Simulation summary

formula; case; functional; result
gaseous CoFCl2⁺; quartet, rearranged, cation of: dichlorofluorocobalt; ωB97X-D3(BJ); "Co–F interatomic distance 1.702 Å; shortest Co–Cl distance 2.372 Å"
gaseous CoF(CO)3⁻; doublet, anion of: tricarbonylfluorocobalt; ωB97X-D3(BJ); "Co–F interatomic distance 1.917 Å; minimum center–ligand bond length r(Co–C) 1.796 Å; maximum centre-to-ligand Co–C distance 1.811 Å; C-Co-C bond angle (min.) 99 °; largest C–Co–C bond angle 116 °; θ_min(C–Co–F) 111 °"
gaseous CoF; -; PBE0-D3(BJ); "interatomic distance between the central cobalt atom and the fluorine atom of the ligand 1.735 Å; IAO partial charge of the central Co atom 0.69 e; Q_Bader of the central Co 0.69 e"
gaseous CoF⁻; quartet, anion of: cobalt monofluoride; ωB97X-D3(BJ); Co–F interatomic distance 1.849 Å